DFT results

HSE06 run on dangling bond on a Ga atom back-bonded to two As and one O, near the interface between Al2O3 and In0.5Ga0.5As(001) terminated by cations, 0.3 Å into In0.5Ga0.5As from its cation-terminated (001) underside, which forms interface 2 with Al2O3 (remark: one site in one model; one charge is only metastable; its depth differs with its charge; this method failed its lab check on Si and SiC) finished: 0/-1 trap level above the valence band edge of amorphous Al2O3 = 2.84 eV, depth of the (0/-1) defect level below the conduction band edge of amorphous Al2O3 = 2.60 eV
binary-encounter-Bethe (BEB) theory on Hartree-Fock orbitals with an ωB97M-V threshold run on gaseous TiCl2(OH)2, name: dichlorodihydroxotitanium (remark: not checked against measurements; Hartree-Fock's electronic state may differ from DFT's) finished: total electron-impact ionization cross section at 12 eV = 0.0783 Å², total electron-impact ionization cross section at 15 eV = 1.02 Å², total electron-impact ionization cross section at 20 eV = 3.80 Å², total electron-impact ionization cross section at 30 eV = 7.79 Å², total electron-impact ionization cross section at 50 eV = 11.2 Å², total electron-impact ionization cross section at 70 eV = 12.2 Å²
r²SCAN+rVV10 with HSE06 band edges run on cristobalite-like germanium(IV) selenide [I-42d], Br at the Se position, optimal growth conditions for doping, Br at -1.08 eV and Se at -0.42 eV on a chemical-potential scale where the pure elements are 0 (remark: not checked against measurements) finished: energy of formation for net charge +1 with the electron chemical potential at the VBM = 0.03 eV, energy of formation for net charge 0 with the electron chemical potential at the VBM = 1.40 eV, energy of formation for net charge -1 with the electron chemical potential at the VBM = 2.73 eV, ΔHf (EF = E_VBM + Eg/2) = 1.21 eV
HSE06 on r²SCAN geometries run on single interstitial Na atom in a-Al3O3N, +1 charge state, Fermi level at the middle of the gap, averaged over supercells using the most stable site in each (remark: not checked against measurements; a learned potential made the glass; the glass settled further in some cells) finished: incorporation energy relative to an isolated Na atom = -2.07 eV